First-principles data

Q: What does DD-PBE0 on HSE06 geometries give for an aluminum–gold defect pair (Al(Si)–Au(Si)) in diamond cubic Si in No. 227 (charge +1, spin 1/2, about Cs symmetry, nucleus: Si with 3 Si at 2.34 to 2.36 Å and 1 Au at 2.42 Å, with the most spin)?
A: The net spin within the atom's Voronoi cell is 0.181 electrons.